Crystal & Space group & Functional & Result \\
\hline
BaSr$_{2}$Ti$_{2}$O$_{7}$ & I4/mmm & DFT-r2SCAN & density 5.41 g/cm³; energy above competing phases 3 meV/atom; cohesive energy 6.28 eV/atom \\
Ba$_{2}$BeBiN & P4$_{2}$/m & r2SCAN+rVV10 & formation energy -0.87 eV per atom \\
NaLuSi2O4(OH)4 & P1 & r2SCAN+rVV10 & volume 9.1 Å³ per atom \\
Na2FeScO4 & P2/m & DFT-r2SCAN & volume 11.1 Å³ per atom \\
ordered PSe$_{0.5}$S$_{0.5}$ & Cmc2$_{1}$ & r2SCAN+D4 & formation energy -0.07 eV per atom \\
IrTeI & P3m1 & evGW0 from PBE & least direct gap by evGW0 1.58 eV \\
Cs$_{13}$Ag$_{5}$F$_{19}$ & P$\bar{1}$ & DFT-r2SCAN & formation energy -2.36 eV per atom \\
Ni$_{7}$Rh$_{4}$H$_{4}$ & I4/mmm & DFT-r2SCAN & volume 9.2 Å³ per atom \\
MnInF$_{3}$ & Pm$\bar{3}$m & r2SCAN+U & net magnetic moment 0.00 μB per atom \\
FeGeP & Pmn2$_{1}$ & DFT-r2SCAN & largest atomic moment 0.99 μB; magnetisation 0.00 T; size of the spin polarisation at Fermi level 0.0 %; lead of parallel spins over the best other order -9 meV per magnetic atom \\
Na$_{3}$CuC$_{4}$ & R$\bar{3}$m & DD-r2SCANH with spin-orbit coupling & excess of the least direct gap over the band gap by DD-r2SCANH 0.18 eV \\
KNaO & P$\bar{1}$ & DFT-r2SCAN & volume 18.3 Å³ per atom \\